4-atom Ir cluster on the bare TiN(100) surface, unreacted with the surface | RPBE (remark: the same calculation in r2SCAN+rVV10 missed its lab check) | energy of the heaped or upright form less the flat-lying form -1.13 eV
a 5-atom Au cluster on bare α-Al2O3(0001), unreacted with the surface | r2SCAN+rVV10 (remark: this method missed its lab check; the flat form isn't level) | energy of the heaped or upright form less the flat-lying form 0.11 eV